free-standing (101) slab of polar orthorhombic (Pca21) ZrO2 with 8 cation layers, polar axis [001], 3 added O (peroxo) per side per 37 Å² cell by LDA on r²SCAN+rVV10 geometries (remark: not checked against measurements; includes the effect of the field from its faces' net charge; the bare film is only metastable) -> energy change from the bare film (per O added as a peroxide, taking up O2, negative if favorable) -0.154 eV
heavily Pb-doped In2O3 (Ia-3) with 1.56% substitution on the In sublattice (4.8×10²⁰ cm⁻³), neutral dopants in a periodic cell, adjacent to 6 O, pure-host r2SCAN lattice, point group 2 at the site by r2SCAN (remark: not checked against measurements; another form is close in energy, and other methods may prefer it) -> linear lattice strain per dopant density 2.74 Å³, computed change in the band gap from the dopants' lattice strain alone -0.022 eV
bare bixbyite In2O3(111), surface In atom (bonded to 5 O, and to N of the adsorbate; 1.0 Å below the adsorbate-free surface's top heavy atom; one of 2 alike) beside intact adsorbed Hf(NMe2)4, coverage 0.56 per nm² by r²SCAN ΔSCF on r²SCAN+rVV10 geometries (remark: its lab check passed, but had no case like this; its calibration, in a metal, may not carry over) -> core-level In 3d5/2 binding energy (from the vacuum level of the adsorbate-free surface, calibrated to one measured line) 449.43 eV
gas-phase formation of AlHF2 and SiF(CH3)3 from AlF3 and SiH(CH3)3 via ligand exchange by ωB97M-V//ωB97X-D3(BJ) -> Eckart tunneling factor at the highest transition state (100 °C) 1, Eckart tunneling factor at the highest transition state (200 °C) 1, Eckart tunneling factor at the highest transition state (300 °C) 1, Eckart tunneling factor at the highest transition state (400 °C) 1
ζ-Nb2O5, argon in an interstitial position by DD-RSH-CAM -> distance from the Ar atom to its nearest neighbour, O (charge +4) 2.54 Å, distance from the Ar atom to its nearest neighbour, O (charge 0) 2.43 Å
ordered inverse spinel Zn2SnO4 (P4_122), silicon in an interstitial position by DD-RSH-CAM (remark: this charge state isn't settled) -> distance from the Si atom to its nearest neighbour, O (charge +2) 1.61 Å
Cl transfer to the surface (SiH3Cl* → SiH3* + Cl*) on the Si-terminated Mo3Si(110) slab with a preadsorbed I layer of 5.9 atoms nm⁻², supercell area of 1.35 nm² by harmonic transition-state theory on optB88-vdW//rev-vdW-DF2 (remark: the same calculation in rev-vdW-DF2 missed its lab check on clean surfaces' barriers) -> log10 of the forward rate constant in s⁻¹ (200 °C) -5.3, log10 of the forward rate constant in s⁻¹ (300 °C) -2.6, log10 of the forward rate constant in s⁻¹ (400 °C) -0.7, log10 of the reaction probability per collision from the gas (300 °C, if the layer doesn't block it) -15.0
amorphous SiO2 surface carrying 4.1 × 10¹⁴ OH/cm², band of the antisymmetric Si-O stretch of OH bonded to Si (mixed with the bend of OH bonded to Si; Si-O stretch of OH bonded to Si; one mode per cell), 1.5 nm² surface cell by HSE06-D3(BJ) (remark: such values missed their lab check in r2SCAN+rVV10; one small patch, and a learned potential made the glass) -> harmonic wavenumber 1053 cm-1
one Br atom on suspended h-BN monolayer with a four-atom hole around a removed N and its three neighbours, 6 rim dangling bonds each capped by one H by RPBE-D3(0) on r²SCAN+rVV10 geometries (remark: r2SCAN+rVV10 missed the one such barrier measured; partly strain, at r2SCAN+rVV10's lattice constant) -> energy relative to the free atom (at the transition state for passing through) 1.08 eV, energy relative to ½ Br2 (at the transition state for passing through) 2.19 eV, energy relative to an adatom on the pristine sheet (at the transition state for passing through) 1.56 eV
amorphous phase of In-Ga-Zn-O with 1:3:2 cation stoichiometry, O atom (bonded to 1 In, 1 Ga and 1 Zn; 3.68 Å from the defect) at interstitial H (charge +1; as a hydroxyl; nearest metals Ga at 2.4 Å, In at 2.6 Å, Ga at 2.7 Å, Zn at 2.9 Å and Ga at 3.2 Å) by r2SCAN (remark: such values missed their lab check; a learned potential made the glass) -> quadrupole coupling C_Q of ¹⁷O 5.82 MHz, field-gradient asymmetry η 0.57
the reaction Al(CH3)3Br* + ZrBr3* → Al(CH3)2Br* + Zr(CH3)Br3* on Al-terminated D023-ZrAl3(110) by r²SCAN+rVV10//rev-vdW-DF2 (remark: the same calculation in rev-vdW-DF2 missed its lab check; the saddle is only one stage's, and another may be higher; DFT didn't follow the whole path) -> activation barrier from the separately adsorbed reactants 0.12 eV
Al(Me-amd)Cl2 adsorbed on Al-terminated Ni2Al3(10-11), Me-amd: N,N'-dimethylacetamidinate by rev-vdW-DF2 (remark: this method missed its lab check on binding energies) -> harmonic free energy of adsorption at 10 Pa (200 °C) -1.00 eV, harmonic free energy of adsorption at 10 Pa (300 °C) -0.64 eV, harmonic free energy of adsorption at 10 Pa (400 °C) -0.29 eV
amorphous In-Zn oxide (In:Zn = 1:2), O atom (bonded to 2 In and 2 Zn at 1.96 to 2.15 Å), defect-free, quenched sample 4 by r2SCAN (remark: such values missed their lab check; a learned potential made the glass) -> quadrupole coupling C_Q of ¹⁷O -2.05 MHz, field-gradient asymmetry η 0.61
Si(100)-(2×1), with one Cl on each dimer atom, etch step (*Si)2(*SiCl)SiCl + ClF(g) → (*Si)2SiClF + *SiCl2 (ClF breaking the Si-Si dimer bond), 1.18 nm² cell by transition-state theory on HSE06-D3(BJ)//r²SCAN+rVV10 with a ωB97M-V cluster correction (remark: r2SCAN+rVV10 missed its lab check on barriers; a lower path may exist; for an etchant aimed at that atom, though a free one may go elsewhere) -> log10 of the rate of crossing the barrier in s⁻¹ (from the gas at 1 Torr, per free site, 25 °C) -7.4, log10 of the rate of crossing the barrier in s⁻¹ (from the gas at 1 Torr, per free site, 250 °C) -3.2, log10 of the rate of crossing the barrier in s⁻¹ (from the gas at 1 Torr, per free site, 600 °C) -0.8, log10 of the rate constant of crossing the barrier in s⁻¹ (from the adsorbed state, 25 °C) 1.1
wurtzite GaN (P63mc), Cr on Ga's site, neutral, 3 unpaired electrons, 1e20 defects/cm³, 300 K, relaxation-time approximation by r²SCAN + T-matrix and Boltzmann transport (remark: this method missed its lab check; leaves out scattering by the defect's spin or reorientation) -> phonon frequency (below which 50% of the heat is carried) 3.7 THz, phonon mean free path (below which 50% of the heat is carried) 160 nm
monoclinic GaAl7N8 (gallium aluminum nitride) (Cm), gadolinium atom occupying a gallium lattice site, ordered alloy, under the most favorable growth conditions for the defect, Δμ_Gd = -2.37 eV and Δμ_Ga = -0.03 eV relative to the elemental phases by r²SCAN with HSE06 band edges + a polaron self-interaction correction (remark: not converged with the cell's size; the guest's 4f shell is frozen; not checked against measurements) -> formation energy with Fermi level at valence band top (charge +1) 1.88 eV